formula & system & method & remark & result \\
\hline
clean (110) facet of W & reaction Hf(NMe2)4 → C8H23HfN4* + H* (by C-H scission; Hf(NMe2)4 = tetrakis(dimethylamido)hafnium) at a full inhibitor layer of pentanenitrile (bound by BuCN → C5H8N* + ½ H2; 2.7 per nm²), less one molecule per cell,, slab cell with a surface area of 1.48 nm² & rev-vdW-DF2//r2SCAN+rVV10 & not checked against measurements; other bonds change too & energy of the adsorbed products relative to the separated reactants -1.63 eV \\
clean (111) facet of Pt & reaction Ru(EtCp)(NC4H4) → Ru(EtCp)* + NC4H4* (Ru(EtCp)(NC4H4) = (ethylcyclopentadienyl)(pyrrolyl)ruthenium), slab cell with a surface area of 1.07 nm² & optB88-vdW//r2SCAN+rVV10 & not checked against measurements; its electronic state is in doubt & energy change from isolated reactants to adsorbed products, surface annealed -2.44 eV \\
native cobalt oxide, modelled as wurtzite CoO(0001) with 5.7 bridging OH/nm² & reaction Ru(PhEt)(Et-chd) → C16H21Ru* + H* (by C-H scission, and then H2O leaves to the gas, taking the surface's OH with it; Ru(PhEt)(Et-chd) = (1-ethyl-1,4-cyclohexadiene)(ethylbenzene)ruthenium), slab cell with a surface area of 1.40 nm² & HSE06-D3(BJ)//r2SCAN+rVV10 & not checked against measurements & energy of the adsorbed products relative to the separated reactants -0.34 eV; E(separated products) − E(separated reactants) 0.87 eV; ΔE_des (gaseous product) 1.21 eV \\
clean (100) surface of TiN & reaction C8H11O2Si* + H2 → C8H12O2Si + H* at a full inhibitor layer of trimethoxy(phenyl)silane (bound by SiPh(OMe)3 → SiC8H11O2* + CH3O*; 1.1 per nm²), slab cell with a surface area of 1.78 nm² & optB88-vdW//r2SCAN+rVV10 & r2SCAN+rVV10 missed its lab check on layers' densities and losses; other bonds change too & E(separated products) − E(separated reactants) 2.47 eV \\
amorphous SiO₂ with 4.1 OH/nm² & reaction RuCpEt(CO)2 → Ru(C5H5)Et(CO)* + CO (RuCpEt(CO)2 = dicarbonyl(cyclopentadienyl)(ethyl)ruthenium) at a full inhibitor layer of bis(dimethylamino)dimethylsilane (bound by SiMe2(NMe2)2 + H* → SiC4H12N* + C2H7N; 2.1 per nm²), less one molecule per cell,, slab cell with a surface area of 1.45 nm² & ωB97M-V//r2SCAN+rVV10 & not checked against measurements; a product has no bond to the surface, and might desorb; one patch of a glass that a learned potential made; the reference layer relaxed to a lower form; the slab has a lower form & energy of the adsorbed products relative to the separated reactants 0.97 eV; E(separated products) − E(separated reactants) 1.42 eV \\
clean (110) facet of Mo & reaction MoO2Cl2 → MoO2Cl2* (between the inhibitors) at a full inhibitor layer of CF3C2H4SH (bound by CF3C2H4SH → C3H4SF3* + ½ H2; 5.9 per nm²), slab cell with a surface area of 1.54 nm² & r2SCAN+rVV10 & not checked against measurements; other bonds change too; the inhibitors move aside, over an unknown barrier & energy of the adsorbed products relative to the separated reactants -2.46 eV \\
clean (111) facet of Cu & reaction [C6H6N]* + Ru(EtCp)2 → EtCp* + [C6H6N]Ru(EtCp) (Ru(EtCp)2 = bis(ethylcyclopentadienyl)ruthenium) at a full inhibitor layer of aniline (bound by aniline → C6H6N* + ½ H2; 5.4 per nm²), less one molecule per cell,, slab cell with a surface area of 1.48 nm² & rev-vdW-DF2//r2SCAN+rVV10 & not checked against measurements; a surface atom is drawn up, over an unknown barrier & E(separated products) − E(separated reactants) 3.63 eV \\
hydroxylated wurtzite ZnO(0001), with 5.6 bridging OH per nm² & reaction O-H* + HfCp(NMe2)3 → O-Hf(C5H5)(NMe2)2* + HNMe2 (HfCp(NMe2)3 = (cyclopentadienyl)tris(dimethylamido)hafnium), 1.08 nm² cell & HSE06-D3(BJ)//r2SCAN+rVV10 & not checked against measurements; other bonds change too; the polar slab has an unscreened field & energy of the adsorbed products relative to the separated reactants -2.73 eV; E(separated products) − E(separated reactants) -2.50 eV; ΔE_des (gaseous product) 0.23 eV \\
(2×1)-reconstructed Si(100) with each dimer capped by one OH and one H (OH groups all on the same side of the row) & reaction Si-H* + Ru(tmm)(CO)3 → Si-Ru(CO)3(tmm·H)* (Ru(tmm)(CO)3 = tricarbonyl(trimethylenemethane)ruthenium), slab cell with a surface area of 1.18 nm² & r2SCAN+rVV10 & not checked against measurements & energy of the adsorbed products relative to the separated reactants -0.78 eV \\
Ge(100)-(2×1), with one H on each dimer atom & reaction Ge-H* + MoCl5 → Ge-Cl* + MoHCl4, 1.28 nm² cell & optB88-vdW//r2SCAN+rVV10 & not checked against measurements & energy of the adsorbed products relative to the separated reactants -0.88 eV; E(separated products) − E(separated reactants) -0.05 eV; ΔE_des (gaseous product) 0.84 eV \\
amorphous Al2O3 with 7.2 OH per nm² & reaction O-[C10H23Si]* + MoO2Cl2 → O-MoOCl2(O[C10H23Si])* at a full inhibitor layer of (dimethylamino)dimethyl(octyl)silane (bound by SiMe2(nOct)(NMe2) + H* → SiC10H23* + C2H7N; 2.7 per nm²), 1.11 nm² cell & rev-vdW-DF2//r2SCAN+rVV10 & not checked against measurements; one patch of a glass that a learned potential made; the slab has a lower form & energy of the adsorbed products relative to the separated reactants -0.61 eV \\
amorphous WO₃ with 4.1 OH/nm² (model of the native oxide on W) & reaction O-H* + MoCl5 → O-MoCl4* + HCl at a full inhibitor layer of ethanol (bound by EtOH + OH* → C2H5O* + H2O; 3.4 per nm²), slab cell with a surface area of 1.46 nm² & r2SCAN+rVV10 & not checked against measurements; a surface atom is drawn up, over an unknown barrier; one patch of a glass that a learned potential made & E(separated products) − E(separated reactants) 0.05 eV \\